DFT results

niobium vanadium nickel carbide Nb₆V₃Ni₃C₂ in Imm2 | r2SCAN meta-GGA | worst-axis resistivity scaling figure of merit ρ0 × λ: 56.7 ×10⁻¹⁶ Ω m²
lithium indium vanadium fluoride Li₂InVF₆ in P1 | r2SCAN+U shifted to the HSE06 gap | refractive index n (λ → ∞): 1.60 | optical permittivity ε_opt: 2.56 | refractive index at a wavelength of 589 nm: 1.63 | zero-frequency electronic birefringence Δn(0): 0.033 | optical birefringence at 589 nm: 0.036 | νd: 31
Y₃Fe₂Al₃O₁₂ garnet | r2SCAN+U | mean Bader atomic volume of yttrium: 11.9 Å³ | mean Bader atomic volume of iron: 7.5 Å³ | mean Bader atomic volume of aluminum: 3.6 Å³ | mean Bader atomic volume of oxygen: 13.8 Å³
strontium copper rhodium oxide Sr₃Cu₂RhO₉ in P3̄m1 | HSE06 hybrid DFT | calculated band-gap energy: 1.0 eV